First-principles data

[rev-vdW-DF2//r2SCAN+rVV10] fluorinated monoclinic HfO2(-111) surface at a F coverage of 18.3 nm⁻², ligand transfer F* + SiFCl3 → Cl* + SiF2Cl2, which hands Cl to a top Hf atom (originally bonded to 5 F and 3 O), 1.31 nm² cell (remark: r2SCAN+rVV10 missed its lab check on barriers; other bonds change too; the barrier may be largely the molecule's release from another site; the product has a lower form; the starting site has a lower form; the surface is metastable, as it has a lower form): overall barrier (largest rise from any state to a later one, desorption included) = 1.15 eV
[HSE06-D3(BJ)//r2SCAN+rVV10] F-terminated wurtzite ZnO(10-10) with 11.9 F/nm², ligand transfer F* + AlCl(CH3)2 → CH3* + AlFCl(CH3), which hands CH3 to a top Zn atom (originally bonded to 4 F and 1 O), 1.34 nm² cell (remark: r2SCAN+rVV10 missed its lab check on barriers; a higher saddle may lie on the way; a lower path may exist; a more strongly bound state lies off this path; the surface is metastable, as it has a lower form): overall barrier (largest rise from any state to a later one, desorption included) = 1.87 eV
[ωB97M-V//r2SCAN+rVV10 with a CCSD(T) cluster correction] non-crystalline SiO2 with 4.1 surface OH per nm², reaction O-H* + O-SiH2(NHtBu)* → (O)2SiH2* + tBuNH2 (later ligand exchange; following O-H* + SiH2(NHtBu)2 → O-SiH2(NHtBu)* + tBuNH2; the grafted Si is bonded to one O of the surface), 1.45 nm² cell (remark: r2SCAN+rVV10 missed its lab check on barriers; may be largely strain; one patch of a glass that a learned potential made; the path ends above the lowest product, and the step's own rise may be far lower): overall barrier (largest rise from any state to a later one, desorption included) = 0.79 eV
[rev-vdW-DF2//r2SCAN+rVV10] Ru(10-10) + 1.1 F nm⁻² (terrace), etch step *RuF3 + *F → RuF4(g) (the Ru is an adatom, and takes F from the terrace), 0.92 nm² cell (remark: not checked against measurements; a higher saddle may lie on the way; its electronic state is in doubt; r2SCAN+rVV10's magnetism here may be an artefact; the open-shell product is less sure): overall barrier (largest rise from any state to a later one, desorption included) = 5.37 eV